{"formula": "La-substituted wurtzite Al0.67Sc0.33N (8.33% cation-site substitution)", "case": "(0001) film at +2% biaxial strain, one quasi-random Al28Sc16La4N48 cell", "xc": "PBEsol", "remark": "not checked against measurements", "lattice constant a [Å]": 3.400, "lattice constant c [Å]": 4.939}